Calculated properties

DFT-r2SCAN gives tetragonal YAl11 [I41/amd] an interband ε2 (0.5 eV) of 265, an interband ε2 (0.75 eV) of 163, an interband ε2 (1 eV) of 109, an interband ε2 (1.25 eV) of 74, an interband ε2 (1.5 eV) of 50 and an interband ε2 (2 eV) of 25.

DFT-r2SCAN predicts that orthorhombic Li8Sm7Ge10 [Cmmm] has an interband ε2 (0.5 eV) of 44, an interband ε2 (0.75 eV) of 22, an interband ε2 (1 eV) of 17, an interband ε2 (1.25 eV) of 15, an interband ε2 (1.5 eV) of 14 and an interband ε2 (2 eV) of 17.

r2SCAN+rVV10 gives monoclinic K2Hg2Br5 [C2/m] an interband ε2 (3 eV) of 1.0 and an interband ε2 (5 eV) of 1.2.

r2SCAN+rVV10 predicts that BaAlBi2 [Cmcm] has an interband ε2 (0.5 eV) of 13, an interband ε2 (0.75 eV) of 12, an interband ε2 (1 eV) of 15, an interband ε2 (1.25 eV) of 13, an interband ε2 (1.5 eV) of 10 and an interband ε2 (2 eV) of 17.

DFT-r2SCAN gives Hf3Pd2AuAl3 [P-62m] an interband ε2 (0.5 eV) of 45, an interband ε2 (0.75 eV) of 30, an interband ε2 (1 eV) of 37, an interband ε2 (1.25 eV) of 35, an interband ε2 (1.5 eV) of 38 and an interband ε2 (2 eV) of 23.

DFT-r2SCAN predicts that tetragonal Rh2PdSn [I4/mmm] has an interband ε2 (0.5 eV) of 51, an interband ε2 (0.75 eV) of 41, an interband ε2 (1 eV) of 37, an interband ε2 (1.25 eV) of 35, an interband ε2 (1.5 eV) of 30 and an interband ε2 (2 eV) of 23.

r2SCAN+rVV10 gives Y2IrTe [R3m] an interband ε2 (0.5 eV) of 0.00, an interband ε2 (0.75 eV) of 1.0, an interband ε2 (1 eV) of 7.0, an interband ε2 (1.25 eV) of 14, an interband ε2 (1.5 eV) of 14 and an interband ε2 (2 eV) of 9.7.

DFT-r2SCAN gives Nb8W [I4/mmm] an interband ε2 (3 eV) of 19 and an interband ε2 (5 eV) of 23.

DFT-r2SCAN predicts that hexagonal Ga3Bi [P63/mmc] has an interband ε2 (0.5 eV) of 127, an interband ε2 (0.75 eV) of 98, an interband ε2 (1 eV) of 76, an interband ε2 (1.25 eV) of 70, an interband ε2 (1.5 eV) of 39 and an interband ε2 (2 eV) of 30.

DFT-r2SCAN gives hexagonal NiIr3 [P-6m2] an interband ε2 (3 eV) of 24 and an interband ε2 (5 eV) of 6.8.

DFT-r2SCAN predicts that MgPt6Sb [P4/mmm] has an interband ε2 (0.5 eV) of 13, an interband ε2 (0.75 eV) of 21, an interband ε2 (1 eV) of 38, an interband ε2 (1.25 eV) of 34, an interband ε2 (1.5 eV) of 28 and an interband ε2 (2 eV) of 42.

DFT-r2SCAN predicts that MoAlSb [I4mm] has an interband ε2 (3 eV) of 22 and an interband ε2 (5 eV) of 22.